Q: What does r2SCAN+rVV10 give for the band of the Si-O stretch of OH bonded to Si (mixed with the motion of the slab's own bonds; the higher in wavenumber of 2 such; 2 modes per cell) at the reacting site after the step O-HfCl3* + H2O → O-HfCl2(OH)* + HCl (earlier: HfCl4 binds at O-H and loses Cl as HCl) on α-cristobalite SiO2(101) with 4.9 single silanols per nm² (1.6 nm² cell) (remark: the product may have lower forms)?
A: The average bond length for the stretching mode is 1.613 angstrom, the interatomic force constant along the bond axis, from the Cartesian Hessian is 28.9 eV/Å² and the relative contribution of the named vibration to the band is 62 %.